Simulation summary

In5GaP2As4 (space group P4mm) by DFT-PBEsol -> volume 21.3 Å³ per atom
Zr3S3Se2Te (space group Cm) by rev-vdW-DF2 -> volume 24.9 Å³ per atom